Q: What does r²SCAN+rVV10 give for ZnInAsSe$_{3}$(100) surface [Pmn2$_{1}$]?
A: The ionization potential is 5.5 eV.

Q: What does r2SCAN give for Zr$_{3}$N$_{4}$(11$\bar{2}$0) surface [P6$_{3}$/m]?
A: The ionization potential is 5.2 eV.

Task: estimate the r²SCAN+rVV10 result for MoSeS(0001) surface [P$\bar{3}$m1].
Answer: ionization potential 6.0 eV

Task: estimate the r2SCAN result for the (001) surface of Na2Sn3O7 [P-1].
Answer: ionization potential 4.9 eV

Task: estimate the r²SCAN+U result for Cu$_{6}$SnO$_{8}$(110) surface [Fm$\bar{3}$m].
Answer: ionization potential 5.5 eV

Q: What does r²SCAN+rVV10 give for the (10$\bar{1}$4) surface plane of nordenskiöldine (CaSn(BO$_{3}$)$_{2}$)?
A: The ionization potential is 6.7 eV.

Q: What does PBEsol give for Cd$_{2}$ZnBeTe$_{4}$(010) surface [Pc]?
A: The ionization potential is 5.2 eV.

Q: What does r2SCAN give for LiCoSi$_{2}$O$_{6}$(110) surface [C2/c] (no spin)?
A: The ionization potential is 6.5 eV.

Task: estimate the r2SCAN result for CaTiN$_{2}$(001) surface [P4/nmm].
Answer: ionization potential 3.2 eV

Q: What does r²SCAN+rVV10 give for AgSc(CO$_{3}$)$_{2}$(0001) surface [R$\bar{3}$]?
A: The ionization potential is 5.6 eV.

Q: What does r²SCAN+rVV10 give for MgO$_{2}$(100) surface [Pa$\bar{3}$]?
A: The ionization potential is 6.0 eV.

Q: What does r²SCAN+rVV10 give for BeF$_{2}$(021) surface [Cmcm]?
A: The ionization potential is 10.5 eV.